crystal & space group & case & theory & result \\
\hline
β-GaO(OH) & Pmn21 & - & r²SCAN, static, by perturbation theory & powder's static d 0.75 pm/V; static d for like polarisations in the best direction 1.09 pm/V \\
Na2TiWO6 & R3 & - & HSE06, of the electrons alone, at long wavelengths & birefringence 0.363; refractive index 1.897 \\
Na3AsS4 & I-43m & - & r2SCAN & electronic permittivity by r2SCAN 4.22 \\
rhombohedral Ba$_2$PCl & R-3m, no. 166 & - & r²SCAN+rVV10, averaged at 300 K & mean hole mass 3.77 mₑ \\
orthorhombic ZrPO$_3$N & Ima2, no. 46 & - & r²SCAN+D4 & net magnetic moment 0.00 μB per atom \\
tetragonal As$_4$O$_4$Cl$_4$ & I-4, no. 82 & - & r²SCAN+rVV10 & net magnetic moment 0.00 μB per atom \\
rhombohedral In$_3$AsTe$_3$ & R3m, no. 160 & temperature: 300, bands: hse06, carriers: holes, doping: 19 & perturbation theory (r²SCAN) & electronic permittivity, as AMSET was given it 9.8 \\
trigonal NbZrCAs & P-3m1, no. 164 & - & r2SCAN & spin polarisation of the current, negative for the minority spin 0.0 % \\
rhombohedral Au$_2$Li$_7$N$_3$ & R-3m, no. 166 & - & r2SCAN & quadrupole resonance frequency of ⁷Li 0.262 MHz; quadrupole coupling of ⁷Li 0.524 MHz \\
tetragonal BiPbCdTa & P4/nmm, no. 129 & - & r2SCAN & volume 25.0 Å³ per atom \\
orthorhombic In$_2$Na$_4$O & Cmmm, no. 65 & - & r2SCAN & density 3.36 g/cm³; energy above competing phases 93 meV/atom; cohesive energy 2.34 eV/atom; states at Fermi level 0.34 per eV per atom \\
CuAlI4 & P-43m & - & r²SCAN+rVV10 & volume 35.4 Å³ per atom \\